AlSe (P-6m2, no. 187), P replacing Se (PSe) (site 2 of 2), 1 out of 16
functional: DFT-LDA
remark: doubtful
total spin magnetic moment of the cell: 0.438 μ_B
highest spin moment of any atom: 0.097 μ_B

ordered Hf0.5Zr0.5O2 (P-421m, no. 113), neutral Hf vacancy (VHf), 24-atom simulation cell
functional: GGA-PBE
remark: doubtful: the moment doesn't fit the electron count, so bands are partly filled on this k-mesh
total spin magnetic moment of the cell: 0.703 μ_B
highest spin moment of any atom: 0.305 μ_B

GaAl2N3 (P3m1), C substituting for N (site 2 of 6), 4.17% C
functional: GGA-PBEsol
remark: doubtful
total spin magnetic moment of the cell: 0.466 μ_B
highest spin moment of any atom: 0.169 μ_B

Ta2O5 (Pmmn), N substituting for O (site 3 of 3), 10% N
functional: r²SCAN
total spin magnetic moment of the cell: 1 μ_B
highest spin moment of any atom: 0.546 μ_B

ordered Ge2.5Si0.5N4 (Pm, no. 6), In replacing Ge (InGe) (site 3 of 5), 20% In doping
functional: r²SCAN
total spin magnetic moment of the cell: 1 μ_B
highest spin moment of any atom: 0.262 μ_B

TiSnPb2O6 (R3m, no. 160), Sb replacing Pb (SbPb) (site 2 of 2), 1 out of 6
functional: r²SCAN
remark: doubtful: the moment doesn't fit the electron count, so bands are partly filled on this k-mesh
total spin magnetic moment of the cell: 0.892 μ_B
highest spin moment of any atom: 0.634 μ_B

thortveitite-type In2Si2O7, N replacing O (NO) (site 2 of 3), 14.3% N doping
functional: mBJ
total spin magnetic moment of the cell: 1 μ_B
highest spin moment of any atom: 0.602 μ_B

BPS4 (I222, no. 23), neutral P vacancy (VP), +2.4% biaxial strain in the (001) plane, 36-atom supercell
functional: DFT-LDA
total spin magnetic moment of the cell: 1 μ_B
highest spin moment of any atom: 0.243 μ_B

ordered ZnIn0.5Al1.5O4 (Cm, no. 8), Au replacing Zn (AuZn) (site 2 of 2), 1 out of 4
functional: GGA-PBE
total spin magnetic moment of the cell: 1 μ_B
highest spin moment of any atom: 0.250 μ_B

ordered Sn0.5GeSi1.5N4 (Pm, no. 6), Bi replacing Si (BiSi) (site 1 of 3), 1 out of 6
functional: RPBE
remark: doubtful
total spin magnetic moment of the cell: 0.500 μ_B
highest spin moment of any atom: 0.072 μ_B

ordered Sn0.5Si0.5O2 (P2, no. 3), Sb replacing Sn (SbSn) (site 2 of 2), 1 out of 6
functional: GGA-PBE
total spin magnetic moment of the cell: 1 μ_B
highest spin moment of any atom: 0.204 μ_B

ordered Cd0.5Zn0.5In2O4 (F-43m, no. 216), N replacing O (NO) (next to 1 Cd and 3 In), 12.5% N doping
functional: r²SCAN
total spin magnetic moment of the cell: 1 μ_B
highest spin moment of any atom: 0.254 μ_B

ordered Cs0.5Li1.5S (P-3m1, no. 164), As replacing S (AsS), 1 out of 12
functional: SCAN
total spin magnetic moment of the cell: 1 μ_B
highest spin moment of any atom: 0.285 μ_B

Zn2MgO3 (P3m1, no. 156), neutral Zn vacancy (VZn) (site 2 of 4), 36-atom simulation cell
functional: GGA-PBEsol
remark: doubtful: the moment doesn't fit the electron count, so bands are partly filled on this k-mesh
total spin magnetic moment of the cell: 1.39 μ_B
highest spin moment of any atom: 0.316 μ_B

alpha-Si3N4 (P31c), S substituting for N (site 4 of 4), 1 in 16
functional: r²SCAN
remark: doubtful: the moment doesn't fit the electron count, so bands are partly filled on this k-mesh
total spin magnetic moment of the cell: 0.894 μ_B
highest spin moment of any atom: 0.070 μ_B

ordered KSn0.5Ge0.5Sb (P3m1, no. 156), In replacing Sn (InSn) (site 1 of 2), 1 out of 8
functional: GGA-PBEsol
remark: doubtful
total spin magnetic moment of the cell: 0.269 μ_B
highest spin moment of any atom: 0.009 μ_B

ordered CdS0.5Te0.375Se0.125 (P3m1, no. 156), P replacing S (PS) (site 2 of 2), 25% P doping
functional: GGA-PBE
remark: doubtful
total spin magnetic moment of the cell: 0.226 μ_B
highest spin moment of any atom: 0.031 μ_B

B2Al3P4As (R3m, no. 160), Si replacing P (SiP) (site 2 of 4), 1 out of 16
functional: HSE
remark: doubtful
total spin magnetic moment of the cell: 0.000 μ_B
highest spin moment of any atom: 0.000 μ_B

GeSi2N4 (Pm, no. 6), In replacing Ge (InGe) (site 2 of 2), 1 out of 4
functional: GGA-PBEsol
remark: doubtful: the moment doesn't fit the electron count, so bands are partly filled on this k-mesh
total spin magnetic moment of the cell: 0.664 μ_B
highest spin moment of any atom: 0.157 μ_B

ordered LiTa0.5Nb0.5O3 (R3, no. 146), neutral interstitial Li (Li_i), 40-atom simulation cell
functional: rVV10
remark: doubtful
total spin magnetic moment of the cell: 0.077 μ_B
highest spin moment of any atom: 0.020 μ_B

Hf3TiO8 (I-42m), neutral F interstitial, 24-atom cell
functional: GGA-PBE
total spin magnetic moment of the cell: 1 μ_B
highest spin moment of any atom: 0.519 μ_B

WO3 (Pm-3m, no. 221), F replacing O (FO), 1 out of 24
functional: GGA-PBE
remark: doubtful
total spin magnetic moment of the cell: 0.000 μ_B
highest spin moment of any atom: 0.000 μ_B

InSc3YN5 (I4mm, no. 107), C replacing N (CN) (next to 2 Sc and 4 Y), 1 out of 25
functional: r²SCAN
remark: doubtful: the moment doesn't fit the electron count, so bands are partly filled on this k-mesh
total spin magnetic moment of the cell: 0.556 μ_B
highest spin moment of any atom: 0.283 μ_B

WSeTe, neutral W vacancy (VW) in a sheet, 36-atom simulation cell
functional: revPBE
remark: doubtful: the moment doesn't fit the electron count, so bands are partly filled on this k-mesh
total spin magnetic moment of the cell: 2.5 μ_B
highest spin moment of any atom: 0.291 μ_B